First-principles data

According to r²SCAN, Zn(Si)-V(Si) in elemental silicon (total magnetic moment 1 μB for q = -1 and 2 μB for q = -2, metastable configuration at q = -2) (remark: it has rearranged away from the named sites; the spin is unsure; the carrier changes its orbital on the way; one charge would lose its carrier to a band; from an extrapolated curve; such barriers missed their lab check, and real ones can be far lower) has a classical electron capture barrier at charge -1 from the configuration coordinate diagram of 0.06 eV.